Simulation summary

compound, system, functional, remark, "initial-state average ICOHP of the back bonds to O left unbroken, for surface Hf that gains 1 added F neighbors [eV]", "mean ICOHP per intact Hf–O back bond in the modified surface, surface Hf carrying 1 added F [eV]"
pristine monoclinic HfO₂(-111) slab after swapping 10.7 O atoms per nm² for 2 F atoms each, surface unit cell of 1.31 nm², r2SCAN+rVV10, "a rebuilt layer, which a real surface needn't reach; from a provisional projection", -4.38, -4.58